Calculations on Ge5SiN8 (R-3m) (-3.6% uniaxial strain along [1-100]) with PET-OMAD-S+D3(BJ) (machine-learned potential) yield a volume of 9.3 Å³/atom.

With PBEsol, we obtain for CoNi4Si10 (I4/mmm) a volume of 12.9 Å³/atom.